First-principles data

Within TM, Ir3Mn [#194] (remark: not the ground state; doubtful: it includes the strain energy of another functional's geometry) is found to have an enthalpy of formation of -0.12 eV atom⁻¹.